Calculated properties

One He atom in vitreous LaAlO$_3$ (at one cell's lowest site, centred 2.56 Å from the nearest atom of the undisturbed glass, closest contacts He to O 2.62 Å and He to O 2.63 Å, at rest) was studied in r²SCAN+rVV10 (remark: a learned potential made the glass), where its net Bader charge of the helium atom equals -0.03 e, its maximum displacement magnitude among the glass matrix atoms equals 0.09 Å and its E$_{strain}$ (glass) equals 0.01 eV.